First-principles data

We ran PBE0-D3(BJ)//ωB97X-D3(BJ) on the gas-phase reaction Ti(N(CH3)2)4 + Si(NH2)4 → Ti(NHSi(NH2)3)(N(CH3)2)3 + HN(CH3)2 (second reactant: a molecular model of an amino group; surface modeled: silicon nitride) (remark: not checked against measurements; the new group bends back onto the metal, which a surface may not allow) and found that its reaction enthalpy at 298 K is -9.8 kJ/mol.

When the gas-phase reaction ZrI3 → ZrI2 + I is calculated with rev-vdW-DF2//PBE0-D3(BJ) (remark: not checked against measurements; a ground state's spin is unsure), the reaction enthalpy at 298 K is 366.2 kJ/mol.